Computed values

Formula & Space group & System & Theory & Remark & Result \\
\hline
monoclinic HfO2 & P21/c & Sr on Hf's site, net spin 0 μB at charge 0 and 1 μB at charge -1, in a metastable form at charge -1 & HISS & one charge is never the lowest (negative U); one vibration describes it poorly; from an extrapolated curve; such values missed their lab check & Huang Rhys factor (charge 0, from the geometry of charge -1) 42 \\
quartz (SiO2) & P3221, no. 154 & fluorine at the oxygen position (FO), net spin moment: 1 μB for charge 0, 0 μB for charge -1, metastable defect configuration for charge 0 & HSE06 & one charge is never the lowest (negative U); it has rearranged away from the named sites; one vibration describes it poorly; such values missed their lab check & Huang Rhys factor (charge 0, from the geometry of charge -1) 110; effective phonon energy (charge 0, along the 0/-1 configuration coordinate) 23 meV; Huang Rhys factor (charge -1, from the geometry of charge 0) 81; effective phonon energy (charge -1, along the 0/-1 configuration coordinate) 35 meV; emission width at 0 K (hole capture at charge -1) 0.64 eV \\